Simulation summary

hexagonal PdV$_2$N [P6$_3$/mmc], lattice parameters set to Ti$_2$PdN values by DFT (LDA) -> density of states within about 0.2 eV of the Fermi level 0.738 states/eV per atom
tetragonal Ni$_2$ScYMg [I$\bar{4}$m2] by DFT-PBEsol -> elastic constant C33 140.7 GPa, elastic constant C44 2.44 GPa, Poisson's ratio (Hill average) 0.437